Computed values

crystal, space group, system, functional, Te vacancy formation energy E_vac at the surface [eV]
Y2Te3, C2/m, element: Te, r2SCAN+D4, 3.35
Al4SbSiTe3, C2/m, -, r2SCAN+D4, 3.26
YSiTe3, R-3, element: Te, r2SCAN, 2.56
MgSc2HfTe6, I41/amd, -, r2SCAN+rVV10, 2.88
Y2GeTe4, R-3m, element: Te, r2SCAN+D4, 3.62
Er2SrTe4, R-3m, element: Te, r2SCAN+rVV10, 3.92
Sc2Mg2Te5, P6_3/mmc, element: Te, r2SCAN+rVV10, 3.46